Computed values

Within HSE06@PBE, aluminum arsenide (space group #44) (biaxially strained by -1.6% in the (110) plane) is found to have a calculated maximum bandgap in the neighbourhood of the Fermi energy of 1.852 eV and a calculated occupied-unoccupied gap of 1.852 eV. Measurements on unstrained AlAs (zincblende, F-43m) find a band gap of 2.15 eV (300 K, indirect).